Calculated properties

| formula | space group | system | functional | remark | result |
|---|---|---|---|---|---|
| Rh₄HfLa₂Ge₃ | P4̄m2, tetragonal | under biaxial strain of +1% in the (100) plane | r2SCAN-L | - | density of states within about 0.2 eV of the Fermi level 0.528 states/eV per atom |
| MnPdCoFe₃ | P3m1, trigonal | under 5 GPa | DFT (PBEsol) | - | density of states within about 0.2 eV of the Fermi level 1.330 states/eV per atom; spin polarisation near the Fermi level -3.58 %; largest spin moment on one atom 2.639 μB |
| C₆H₂B₂Cl₂O₄ | P1̄, triclinic | under 4 GPa | HSE06+D3 | - | calculated band gap 4.07 eV |
| AgRuNi2C | P4/mmm | on the lattice of MgRuNi2C | hybrid DFT (HSE06) | - | calculated band gap 0.00 eV |
| GaAl₂Mg | I4̄m2, tetragonal | in the MgIn₂Ga lattice | DFT (r2SCAN) | - | mean distance to the nearest neighbour 3.125 Å; mean distance from the Al site to its 12 nearest neighbours 3.159 Å |
| Hf₂ZrPb₃O₉ | Cm, monoclinic | - | DFT (PBEsol) | - | energy of formation -2.63 eV/atom |
| Nb₃Ta₂Te₄ | Cm, monoclinic | - | DFT (PBEsol) | - | volume 21.2 Å³/atom |
| In₃MgCa₄ | R3̄m, rhombohedral | - | DFT (r2SCAN) | - | volume 28.7 Å³/atom |
| TaV₄C₅ | I4/m, tetragonal | - | DFT (PBEsol) | - | volume 9.2 Å³/atom |
| MoLa₆O₁₂ | R3̄, rhombohedral | - | DFT (PBEsol) | - | volume 15.6 Å³/atom |
| tin carbide | P4̄m2, tetragonal | - | hybrid DFT (HSE06) | - | calculated band gap 0.00 eV |
| AlNi₄Hf₂Mg | P3̄m1, trigonal | - | hybrid DFT (HSE06) | - | density of states within about 0.2 eV of the Fermi level 0.427 states/eV per atom |
| CsRbNaAs | P63mc | at 4 GPa | r2SCAN+D3(BJ)-ATM | doubtful | hole mass (harmonic mean over directions) 3.820 m_e |
| TaZrSr₂O₆ | Fm3̄m, cubic | - | r2SCAN+SOC | - | density of states within about 0.2 eV of the Fermi level 0.197 states/eV per atom |
| Ga₂CuS₄ | P3̄m1, trigonal | - | r2SCAN+rVV10 | without LO-TO splitting | top optical phonon 445 cm-1 |
| ordered Ba₀.₅Ca₁.₅SnSb₂ | C2, monoclinic | - | DFT (PBEsol) | - | calculated band gap 0.00 eV |
| Zr2Au4Cd3 | P-3m1 | - | DFT (r2SCAN) | - | density of states within about 0.2 eV of the Fermi level 0.417 states/eV per atom; shear modulus (Hill average) 30.97 GPa; Young's modulus (Hill average) 85.56 GPa; elastic constant C11 193.9 GPa; elastic constant C12 102.6 GPa; elastic constant C13 79.94 GPa |
| Pt₂PdCo₂ | C2/m, monoclinic | - | optPBE-vdW | - | net moment 0.95 μB/atom |
| InPd₂Zn | P4/mmm, tetragonal | - | GAM | without LO-TO splitting | top optical phonon 185 cm-1 |
| ordered Cd₀.₁₂₅Zn₀.₈₇₅O | P3m1, trigonal | under biaxial strain of -2% in the (112̄0) plane | hybrid DFT (HSE06) | - | volume 12.3 Å³/atom |
| C₈H₄N₂S₂ | P2₁/c, monoclinic | under 4 GPa | r2SCAN+D3(BJ) | - | lattice constant a 3.525 Å; lattice constant b 15.72 Å; lattice constant c 6.434 Å; density 2.046 g/cm³; mean distance to the nearest neighbour 1.260 Å; shortest distance from H to its first shell of neighbours 1.077 Å |
| Cu₇Rh₃ | Cm, monoclinic | - | PET-OMat-S (machine-learned potential) | - | shear modulus (Hill average) 58.64 GPa; Young's modulus (Hill average) 157.3 GPa; Poisson's ratio (Hill average) 0.342; longitudinal speed of sound in a polycrystal 4.965 km/s; transverse speed of sound in a polycrystal 2.434 km/s; elastic Debye temperature 349.4 K |
| Hf3Ru4Zn | R-3m | +1% biaxial strain in the (0001) plane | SevenNet-0 (machine-learned potential) | - | volume 16.4 Å³/atom |
| Ti₃Zr₃CN₂ | P31m, trigonal | - | PBEsol+DMFT | - | largest lasting moment of a d shell in the paramagnet 0.153 μB; largest instantaneous moment of a d shell 1.543 μB; mass enhancement of the quasiparticles 1.102 |